Crystal  Space group  Case  Functional  Remark  Result
BaNd2CuO5  P4/mbm  at 600 K  r²SCAN  -  intragranular κ_lat along the a axis (grain size 100 nm) 1.8 W/m-K; b-axis lattice thermal conductivity of a single 100 nm grain 1.8 W/m-K; grain-interior phonon thermal conductivity parallel to c at 100 nm grain size 1.9 W/m-K
Cs2KMoF6  Fm-3m  -  r2SCAN+U  -  upper limit of the phonon spectrum 524 1/cm; DOS-weighted average phonon frequency ωav 191 1/cm; TD derived from the average phonon frequency 367 K; widest gap in the phonon density of states 189 1/cm; zero-point energy (ZPE) 35.6 meV/atom; heat capacity per unit mass at constant volume and 298 K 0.438 J/(g K)
BaCa4Se5  C2/m  n-type conduction  r2SCAN with spin–orbit coupling  -  thermoelectric power at 900 K and a carrier density of 1e+18 cm⁻³ -639 μV K⁻¹; thermoelectric power at 900 K and a carrier density of 1e+19 cm⁻³ -441 μV K⁻¹; thermoelectric power at 900 K and a carrier density of 1e+20 cm⁻³ -248 μV K⁻¹; thermoelectric power at 900 K and a carrier density of 1e+21 cm⁻³ -81 μV K⁻¹
ScAuGe  P63mc  n-type conduction  r2SCAN with spin–orbit coupling  The undoped crystal's own electrons and holes change the coefficient by 10 μV/K or more up to 10²¹ per cm³ at 300 K, up to 10²¹ at 600 K and up to 10²¹ at 900 K, and the second set's often at heavier doping and lower temperature too. Those values, of which some even have their sign reversed, hang on the overlap, and on giving electrons and holes the same relaxation time. r2SCAN can close a real gap. HSE06 gives these bands no gap  maximum power factor per unit relaxation time (PF/τ) at 300 K 7.6 ×10¹⁰ W/(m K² s); maximum power factor per unit relaxation time (PF/τ) at 600 K 7.9 ×10¹⁰ W/(m K² s); maximum power factor per unit relaxation time (PF/τ) at 900 K 4.5 ×10¹⁰ W/(m K² s)
ZrSiTe4  Cmc21  at 300 K  r2SCAN+rVV10  -  κ_lat (a axis) 8.7 W/m-K; lattice thermal conductivity along the b axis 1.2 W/m-K; phonon thermal conductivity parallel to c 3.0 W/m-K
Mg3HgSe4  P-43m  -  HSE06  -  high-frequency dielectric constant ε∞ 5.17; optical index n 2.27; birefringence Δn 0.000; reflectivity below the band gap 0.151; electronic polarizability volume 29.7 Å³ per formula unit
Ca3Ta2O8  Cmce  -  r²SCAN  without LO-TO splitting  highest Γ-point phonon frequency 868 1/cm
Sr2ZnHfS5  Cmc21  -  r²SCAN  without LO-TO splitting  highest Γ-point phonon frequency 358 1/cm
ScAlGe  Cmcm  -  r²SCAN  -  a-axis plasma energy 4.6 eV; b-axis plasma energy 3.5 eV; ωp (E ∥ c) 4.0 eV
GeNb2O6  R3m  at 300 K  r²SCAN  -  median mean free path of heat-carrying phonons 21 nm; median group velocity of heat-carrying phonons 2.8 km s⁻¹; median lifetime of the phonons responsible for heat conduction 4.8 ps
Co3Al9Si  P63/mmc  -  r²SCAN  -  phonon energy at which the cumulative resistivity at 77 K reaches 50% of its total 22 meV
beta-GeSe2  P21/c  -  r2SCAN+rVV10  -  rms atomic displacement of germanium per Cartesian direction at 0 K 0.045 angstrom; rms atomic displacement of selenium per Cartesian direction at 0 K 0.052 angstrom
Y5Ge3  P63/mcm  -  r²SCAN  -  elastic compliance sum S11 + S12 at 0 K 5.21 1/TPa; S13 at 0 K -1.48 1/TPa; S33 at 0 K 9.36 1/TPa
CoNiSi4  R-3m  -  r²SCAN  -  a-axis plasma energy 5.8 eV; ωp (E ∥ c) 5.8 eV
CsPbPO4  Pnma  -  r²SCAN  -  average phonon frequency of the Cs atoms 65 1/cm; average phonon frequency of the Pb atoms 76 1/cm; average phonon frequency of the P atoms 613 1/cm; average phonon frequency of the O atoms 453 1/cm
PtGa  P213  -  PBEsol with spin–orbit coupling  -  maximum phonon energy 29 meV